- Ba₂SrTiSn₂O₉ (P3̄m1, trigonal): r2SCAN+D3(BJ)-ATM total (electronic + ionic) dielectric constant 33.9
- strontium fluorosilicate (SrSiF₆) (R3̄, rhombohedral): PBEsol total (electronic + ionic) dielectric constant 4.4
- cesium potassium sodium telluride (CsKNa₂Te₂) (P3̄m1, trigonal): PBEsol total (electronic + ionic) dielectric constant 9.4
- NaTlS5 (Cm): r²SCAN total (electronic + ionic) dielectric constant 10.8
- Zn₂AlGaP₂O₂ (Pc, monoclinic): r²SCAN total (electronic + ionic) dielectric constant 12.0
- lanthanum silver oxide (LaAgO₂) (P6₃/mmc, hexagonal): PBEsol total (electronic + ionic) dielectric constant 11.8
- Na₂Mg₂SbBi (P4mm, tetragonal): PBEsol (remark: doubtful) total (electronic + ionic) dielectric constant 19.4
- barium copper oxide (BaCu₂O₂) (I4₁/amd, tetragonal): r2SCAN+D4 total (electronic + ionic) dielectric constant 14.6
- CsLaSeTe (R3m, rhombohedral): PBEsol total (electronic + ionic) dielectric constant 13.0
- RbLiBr2 (R-3m): LDA total (electronic + ionic) dielectric constant 9.2
- cesium lutetium fluoride (CsLu₂F₇) (Cmmm, orthorhombic): PBEsol total (electronic + ionic) dielectric constant 8.0
- gallium(II) oxide (GaO) (Imm2, orthorhombic), +1% uniaxial deformation along [010], cell otherwise fixed: PBEsol total (electronic + ionic) dielectric constant 8.4
- CaZnSi₂N₄ (I4̄, tetragonal): r2SCAN+D4 total (electronic + ionic) dielectric constant 11.8
- beryllium cadmium selenide (BeCd₂Se₃) (Cc, monoclinic): r²SCAN total (electronic + ionic) dielectric constant 9.8
- Be₂Cd₃STe₄ (Imm2, orthorhombic), under 4 GPa pressure: r²SCAN total (electronic + ionic) dielectric constant 10.0
- GaSiO₃ (P3̄1m, trigonal), +1.5% shear deformation between [0001] and [112̄0]: PBEsol total (electronic + ionic) dielectric constant 8.3
- barium strontium yttrium oxide (BaSrY₄O₈) (F4̄3m, cubic): GAM total (electronic + ionic) dielectric constant 17.5
- Ga₂Al₂PSb₃ (Fmm2, orthorhombic): PBEsol (remark: doubtful) total (electronic + ionic) dielectric constant 15.5
- LaLuCu₂O₂Se₂ (P4mm, tetragonal), +1% biaxial strain parallel to (100): PBEsol (remark: doubtful) total (electronic + ionic) dielectric constant 22.4
- Hf2ZrSiO8 (I-4): r²SCAN total (electronic + ionic) dielectric constant 20.0
- Ba₃Mg₃AsP₂H₃ (R3, rhombohedral): r²SCAN total (electronic + ionic) dielectric constant 14.2
- RbCu₃SSe (P3m1, trigonal): r²SCAN total (electronic + ionic) dielectric constant 6.9
- NaBaIrH6 (F-43m): PBEsol+D3(BJ)-ATM total (electronic + ionic) dielectric constant 8.9
- strontium magnesium arsenide (Sr₂MgAs₂) (Cmc2₁, orthorhombic): r²SCAN total (electronic + ionic) dielectric constant 14.1
- SrCu₂SiS₄ (I4̄2m, tetragonal), +2.4% biaxial strain parallel to (001): PBEsol (remark: doubtful) total (electronic + ionic) dielectric constant 11.6
- indium gallium phosphide (InGa₃P₄) (P3m1, trigonal), -3.6% biaxial strain parallel to (101̄0): r2SCAN+D3(BJ) (remark: doubtful) total (electronic + ionic) dielectric constant 11.0
- ScAsO₃ (R3m, rhombohedral), lattice parameters set to YAsO₃ values: r2SCAN+D3(BJ)-ATM total (electronic + ionic) dielectric constant 26.1
- CaBeSi2N4 (I-4): PBEsol total (electronic + ionic) dielectric constant 16.9
- cubic BAs (F-43m): r2SCAN+D3(BJ)-ATM total (electronic + ionic) dielectric constant 9.3
- LiCu3TiTe4 (P-43m), +1.5% biaxial strain in the (111) plane: PBEsol total (electronic + ionic) dielectric constant 10.6
- BaRaCaSO₆ (F4̄3m, cubic): PBEsol+D3(BJ) total (electronic + ionic) dielectric constant 16.0
- α-Ga₄GeO₈ (C2/m, monoclinic): PBEsol total (electronic + ionic) dielectric constant 10.8